Computed values

| Formula | Space group | Case | Functional | Remark | Result |
|---|---|---|---|---|---|
| AgIn5 | P4/mmm | (100) surface | r2SCAN | perhaps lowered by a distortion | surface formation energy 0.41 J/m^2 |
| Mg2 N1 Pb1 | R-3m, rhombohedral | - | r2SCAN | - | shear elastic modulus 28 GPa; Young's modulus E 73 GPa |
| Dy2FeB6 | Pmma | - | r2SCAN | - | shear elastic modulus 175 GPa; Young's modulus E 406 GPa |
| ordered ZnI$_{1.5}$Cl$_{1.5}$ | C2, no. 5 | (11$\bar{2}$)-oriented surface | r2SCAN | - | surface formation energy 0.16 J/m^2 |
| ZnMnS$_2$ | P$\bar{4}$m2, no. 115 | - | r2SCAN+rVV10 | - | average volume per atom 20.2 Å³/atom |
| OsW2Te4 | P-1 | temperature: 300 | r2SCAN+rVV10 | - | κ$_{ph}$ ∥ c (300 K, BTE, r2SCAN) 6.40 W/(m·K) |
| Cu4GeO4 | I-4m2 | - | r2SCAN+U | - | incompressibility 55 GPa |
| Ba$_4$NiP$_2$ | I$\bar{4}$2d, no. 122 | (112)-oriented surface, treated as non-magnetic | r2SCAN | - | surface formation energy 0.52 J/m^2 |
| SrLaGaSnO$_6$ | P2$_1$, no. 4 | - | r2SCAN | - | shear elastic modulus 82 GPa; Young's modulus E 211 GPa |
| KNiF$_5$ | Pna2$_1$, no. 33 | - | r2SCAN, harmonic | - | lowest zone-center optical phonon frequency from r2SCAN (imaginary modes shown as negative) 37 cm-1; ω$_{max}$(Γ) (r2SCAN, no LO-TO splitting) 712 cm-1; min. cell-doubling phonon freq. (r2SCAN, imaginary as negative) 23 cm-1; frequency of the leading phonon instability in r²SCAN (negative, 0 if no mode is unstable) 0 cm-1; upper limit of the r2SCAN phonon spectrum 720 cm-1; r²SCAN mean phonon frequency 306 cm-1 |
| HfGe$_2$O$_6$ | P4$_2$/mnm, no. 136 | - | HSE06 | - | total magnetic moment per atom 0.00 μB/atom |
| Ba3O | P63/mcm | (11-21) surface | r2SCAN+rVV10 | - | surface formation energy 0.35 J/m^2 |
| AgHgAsF6 | P312 | - | HSE06 | - | computed direct band gap 2.60 eV; computed band gap with SOC 2.24 eV |
| K2CdPb | Cmcm | - | HSE06 | - | computed energy band gap 0.19 eV |
| ordered MgZnNI$_{0.5}$Br$_{0.5}$ | Pbca, no. 61 | (102)-oriented surface | r2SCAN+rVV10 | - | surface formation energy 0.78 J/m^2 |
| ordered AgGa$_{0.5}$Al$_{0.5}$Te$_2$ | I$\bar{4}$2m, no. 121 | - | r2SCAN+rVV10 | - | incompressibility 50 GPa |
| Ni$_3$PdO$_8$ | R$\bar{3}$m, no. 166 | temperature: 300 | Boltzmann equation in r2SCAN | - | avg. lattice thermal conductivity (LTC) at 300 K with the r2SCAN meta-GGA 84.1 W/(m·K); smallest eigenvalue of the κ$_L$ tensor at 300 K (r2SCAN-BTE) 78.96 W/(m·K); lattice thermal conductivity anisotropy ratio κ$_{max}$/κ$_{min}$ at 300 K (BTE, r2SCAN) 1.19; r2SCAN BTE mode-averaged phonon linewidth normalized by frequency at 300 K 0.20 %; off-diagonal fraction κ$_{OD}$/κ$_L$ at 300 K (BTE, r2SCAN) 0.00 % |
| TlAgZn$_2$As$_2$Se$_4$S$_2$ | I222, no. 23 | - | r2SCAN | - | formation energy -0.44 eV atom⁻¹ |
| Mg$_4$PdPtAg$_2$ | P4/mmm, no. 123 | - | r2SCAN+rVV10 | - | total magnetic moment per atom 0.00 μB/atom |
| AgSi$_2$As$_3$ | Cmc2$_1$, no. 36 | (310)-oriented surface | r2SCAN | - | surface formation energy 0.61 J/m^2 |
| Tl3TaS2 | P-6m2 | - | r2SCAN+rVV10 | - | formation energy -0.66 eV atom⁻¹ |
| YGe$_3$ | Cmcm, no. 63 | - | PBEsol | - | incompressibility 83 GPa |
| Mg$_2$ThSiN$_4$ | P3$_1$21, no. 152 | - | a fit to the RPA's screening (on r2SCAN's bands) | - | range-separation parameter of the model dielectric function 1.36 Å⁻¹ |
| GeAsTe3 | R3m | - | r2SCAN+rVV10 | - | incompressibility 36 GPa |